Calculated properties

## a-InGaO (In:Ga = 2:1), nearest metal to an H on metal at an O vacancy holding one H (charge +1)
LAK ΔSCF on r²SCAN geometries results
remark: not checked against measurements; a learned potential made the glass; some sites include a lasting rearrangement of the glass
1-standard-deviation spread of the In 3d XPS chemical shift over the 4 sites at which that atom is indium: 0.31 eV

## amorphous InGaZnO4 quenched at 3 K/ps, nearest metal to an H on metal at interstitial H (charge -1)
r²SCAN ΔSCF results
remark: not checked against measurements; a learned potential made the glass; most sites include a lasting rearrangement of the glass; most sites probably have a lower form
1-standard-deviation spread of the In 3d XPS chemical shift over the 7 sites at which that atom is indium: 0.32 eV
1-standard-deviation spread of the Zn 2p XPS chemical shift over the 15 sites at which that atom is zinc: 0.21 eV

## amorphous phase of In-Ga-Zn-O with 5:1:3 cation stoichiometry, metal atom (of those within 4 Å) whose 1s level changes most at an O vacancy (charge +2)
HSE06 ΔSCF on r²SCAN geometries results
remark: not checked against measurements; a learned potential made the glass; some sites aren't minima in HSE06; some sites include a lasting rearrangement of the glass
1-standard-deviation spread of the In 3d XPS chemical shift over the 10 sites at which that atom is indium: 0.32 eV

## amorphous form of In2O3, metal atom (of those within 4 Å) whose 1s level changes most at interstitial H (charge +1)
r²SCAN ΔSCF results
remark: not checked against measurements; a learned potential made the glass; some sites aren't minima in HSE06; some sites include a lasting rearrangement of the glass
1-standard-deviation spread of the In 3d XPS chemical shift over the 16 sites at which that atom is indium: 0.26 eV

## amorphous phase of In-Ga-Zn-O with 2:1:3 cation stoichiometry, metal atom (of those within 4 Å) whose 1s level changes most at an O vacancy (charge +2)
r²SCAN ΔSCF results
remark: not checked against measurements; a learned potential made the glass
1-standard-deviation spread of the In 3d XPS chemical shift over the 4 sites at which that atom is indium: 0.28 eV

## amorphous In-Ga-Zn oxide (In:Ga:Zn = 10:1:1), metal with a share of the trapped electrons at an O vacancy holding one H (charge -1; with two electrons trapped on metals)
HSE06 ΔSCF on r²SCAN geometries results
remark: not checked against measurements; a learned potential made the glass; most sites may ionize in a larger cell; some sites include a lasting rearrangement of the glass; most sites are probably less stable than at charge +1
1-standard-deviation spread of the In 3d XPS chemical shift over the 11 sites at which that atom is indium: 0.34 eV

## amorphous In-Zn oxide (In:Zn = 1:1), metal atom (of those within 4 Å) whose 1s level changes most at interstitial H (charge +1)
HSE06 ΔSCF on r²SCAN geometries results
remark: not checked against measurements; a learned potential made the glass; most sites include a lasting rearrangement of the glass
1-standard-deviation spread of the In 3d XPS chemical shift over the 8 sites at which that atom is indium: 0.13 eV

## amorphous In-Ga-Zn oxide (In:Ga:Zn = 3:1:1), metal atom (of those within 4 Å) whose 1s level changes most at an O vacancy (charge +2)
r²SCAN ΔSCF results
remark: not checked against measurements; a learned potential made the glass; some sites aren't minima in HSE06; some sites include a lasting rearrangement of the glass
1-standard-deviation spread of the In 3d XPS chemical shift over the 10 sites at which that atom is indium: 0.27 eV

## amorphous In-Ga-Zn oxide (In:Ga:Zn = 4:2:3), nearest metal to an H on metal at an O vacancy holding two H (charge +2)
HSE06 ΔSCF on r²SCAN geometries results
remark: not checked against measurements; a learned potential made the glass
1-standard-deviation spread of the In 3d XPS chemical shift over the 4 sites at which that atom is indium: 0.26 eV

## amorphous In-Ga oxide (In:Ga = 3:1), metal with a share of the trapped electrons at an O vacancy holding one H (charge -1; with two electrons trapped on metals)
r²SCAN ΔSCF results
remark: not checked against measurements; a learned potential made the glass; most sites may ionize in a larger cell; some sites include a lasting rearrangement of the glass; most sites are probably less stable than at charge +1
1-standard-deviation spread of the In 3d XPS chemical shift over the 11 sites at which that atom is indium: 0.30 eV

## amorphous phase of In-Ga-Zn-O with 3:1:2 cation stoichiometry, metal with a share of the trapped electrons at an O vacancy holding one H (charge -1; with two electrons trapped on metals)
HSE06 ΔSCF on r²SCAN geometries results
remark: not checked against measurements; a learned potential made the glass; most sites may ionize in a larger cell; some sites include a lasting rearrangement of the glass; most sites are probably less stable than at charge +1
1-standard-deviation spread of the In 3d XPS chemical shift over the 16 sites at which that atom is indium: 0.34 eV

## amorphous phase of In-Ga-Zn-O with 3:2:1 cation stoichiometry, metal with a share of the trapped electrons at interstitial H (charge -1; with two electrons trapped on metals)
HSE06 ΔSCF on r²SCAN geometries results
remark: not checked against measurements; a learned potential made the glass; some sites may ionize in a larger cell; most sites include a lasting rearrangement of the glass; most sites are probably less stable than at charge +1
1-standard-deviation spread of the In 3d XPS chemical shift over the 15 sites at which that atom is indium: 0.27 eV

## a-InZnO (In:Zn = 1:2), metal atom (of those within 4 Å) whose 1s level changes most at interstitial H (charge +1)
r²SCAN ΔSCF results
remark: not checked against measurements; a learned potential made the glass
1-standard-deviation spread of the In 3d XPS chemical shift over the 4 sites at which that atom is indium: 0.23 eV

## amorphous phase of In-Ga-Zn-O with 1:1:4 cation stoichiometry, metal with a share of the trapped electrons at interstitial H (charge -1; with two electrons trapped on metals)
HSE06 ΔSCF on r²SCAN geometries results
remark: not checked against measurements; a learned potential made the glass; some sites may ionize in a larger cell; some sites aren't minima in HSE06; some sites include a lasting rearrangement of the glass; most sites are probably less stable than at charge +1
1-standard-deviation spread of the In 3d XPS chemical shift over the 16 sites at which that atom is indium: 0.24 eV

## a-InZnO (In:Zn = 1:5), metal with a share of the trapped electrons at interstitial H (charge -1; with two electrons trapped on metals)
r²SCAN ΔSCF results
remark: not checked against measurements; a learned potential made the glass; most sites may ionize in a larger cell; some sites include a lasting rearrangement of the glass; most sites are probably less stable than at charge +1
1-standard-deviation spread of the In 3d XPS chemical shift over the 5 sites at which that atom is indium: 0.24 eV
1-standard-deviation spread of the Zn 2p XPS chemical shift over the 10 sites at which that atom is zinc: 0.27 eV

## amorphous phase of In-Ga-Zn-O with 5:1:6 cation stoichiometry, metal atom (of those within 4 Å) whose 1s level changes most at an O vacancy (charge +2)
r²SCAN ΔSCF results
remark: not checked against measurements; a learned potential made the glass; some sites aren't minima in HSE06; some sites include a lasting rearrangement of the glass
1-standard-deviation spread of the In 3d XPS chemical shift over the 8 sites at which that atom is indium: 0.20 eV